DFT results

low-density amorphous SiO$_2$, one Ne atom, at the limiting aperture of a single model cell, centered 3.08 Å from the closest atom of the undeformed glass, with a nearest contact of 3.08 Å from diffusant Ne to network O; r2SCAN on r2SCAN+rVV10 geometries (remark: not checked against measurements; the glass is a bond-switching model; the barrier is only a lower bound for its path; a lower path may be missing; the top is approximate, as no saddle converged); permeation energy barrier ΔE$_{perm}$ (top of the easiest pathway through the glass, with the free gas as zero): -0.03 eV; diffusion barrier (highest point on the lowest-barrier path through the glass, relative to the lowest-energy site): 0.03 eV